Calculated properties

HISS gives the (112̄0) face of wurtsalt ZnZrN₂ (space group P3m1, #156) (slab thickness = 8.2 Å) an EA of 1.50 eV. DFT (r2SCAN) predicts that the (110) face of Co₃Zn (space group P4/mmm, #123) (slab thickness = 8.9 Å) has a near-Fermi-level density of states (DOS, window half-width ≈ 0.2 eV) of 0.577 states/eV per atom, a DOS spin polarization near E_F of -52.20 % and a maximum local spin moment of 1.989 Bohr magnetons.